Calculated properties

| compound | symmetry | case | functional | remark | result |
|---|---|---|---|---|---|
| Hf4GeSi | I422 | - | BLYP | - | density of states within about 0.4 eV of the Fermi level 0.493 states/eV per atom |
| LaCoNiGa5 | Imm2 | - | r²SCAN+rVV10 | - | density of states within about 0.4 eV of the Fermi level 0.393 states/eV per atom; energy of mixing from LaCo2Ga5 and LaNi2Ga5 in the Immm structure -4.578 meV/atom |
| Sc6As2PSe3 | C2/m | +2.4% uniaxial strain along [100], other dimensions held | DFT (LDA) | - | density of states within about 0.4 eV of the Fermi level 0.390 states/eV per atom; energy relative to the unstrained cell 6.505 meV/atom; uniaxial stress, positive in tension 4.459 GPa |
| intermetallic CoWMo₆ | #12 | - | HSE03 | not the ground state | density of states within about 0.4 eV of the Fermi level 0.505 states/eV per atom; spin polarisation near the Fermi level 0.70 %; largest spin moment on one atom 2.101 μB |
| TaTiPd4Zn2 | Cmmm | - | PBEsol+SOC | - | density of states within about 0.4 eV of the Fermi level 0.731 states/eV per atom; largest spin moment on one atom 0.309 μB; largest orbital moment on one atom, in size 0.009 μB |
| intermetallic FeMn₄ | #87 | at p = 4 GPa | DFT (LDA) | - | density of states within about 0.4 eV of the Fermi level 1.176 states/eV per atom; largest spin moment on one atom 1.614 μB |
| LuMgTi4Co6 | I4/mmm | - | DFT (r2SCAN) | doubtful | density of states within about 0.4 eV of the Fermi level 0.390 states/eV per atom; spin polarisation near the Fermi level 61.70 %; largest spin moment on one atom 1.236 μB |
| B2 CoSi | - | - | hybrid DFT (HSE06) | - | density of states within about 0.4 eV of the Fermi level 0.103 states/eV per atom; spin polarisation near the Fermi level 45.78 %; largest spin moment on one atom 1.085 μB |